Calculated properties

Formula, Case, Functional, Average Bader charge on the bonded N neighbours prior to recoil [e]
initially adsorbate-free TiN(100) slab with H added at an areal density of 5.6 nm⁻², "recoil ejection of TiH from the surface, collective outward-normal kick to TiH, 4 Ti-N and 1 Ti-H surface bonds, Ti 2.19 Å below the highest atom, 0.71 nm² cell, 0 K", r2SCAN, -1.73